First-principles data

Pb2AlNbO6 [P4/mmm]
functional: DFT-LDA
D_calc: 8.828 g/cm3
average nearest-neighbour interatomic distance: 2.065 Å
lattice parameter a: 3.915 Å
c-axis lattice parameter: 7.736 Å
mean Nb-site bond distance (CN = 6): 1.961 Å

half-Heusler DyPtBi, +1.2% biaxial strain in the (001) plane
functional: GGA-PBEsol
D_calc: 12.55 g/cm3
average nearest-neighbour interatomic distance: 2.898 Å
minimum first-shell distance around Dy: 2.898 Å
maximum first-shell bond length around dysprosium: 2.898 Å
strain perpendicular to the (001) plane: -1.088 %